Calculated properties

compound & symmetry & case & theory & remark & result & measured \\
\hline
Al4AsP2Sb & I-4, #82 & - & DFT-PBEsol & doubtful & ε∞ (isotropic average) 9.751; direction-averaged n(0) 3.123 & - \\
Mo2ReTe8Ti & Pmm2, #25 & - & DFT-PBEsol & - & N(E) within ~0.4 eV of EF 0.575 states/eV per atom; largest atomic spin magnetic moment 0.000 Bohr magnetons & - \\
zinc-blende beryllium telluride & - & - & hybrid DFT (HSE06) & - & calculated energy band gap 2.70 eV & band gap 2.8 eV (indirect) \\
LiNbO3-type zinc tin trioxide & - & - & DFT-PBEsol & doubtful & ε∞ (isotropic average) 4.955; direction-averaged n(0) 2.226 & - \\
BaF6Mo & R-3m, #166 & - & MACE-MPA-0 (machine-learned potential) & doubtful: the cell is unstable against strain in DFT & K0 42 GPa & - \\
CrMo3 & Immm, #71 & +2% biaxial strain in (001), no Poisson relaxation & DFT (LDA) & - & N(E) within ~0.2 eV of EF 0.712 states/eV per atom; Fermi-surface average of vF 5.690 10⁵ m/s & - \\
anti-ReO3 cuprous nitride & - & +1.6% isotropic strain within the (110) plane & DFT-PBEsol & - & lowest zone-centre optic mode frequency (negative when imaginary) 81.70 cm⁻¹ & - \\
AuRhZnZr & I-4m2, #119 & - & SCAN & - & Fermi-surface average of vF 2.814 10⁵ m/s & - \\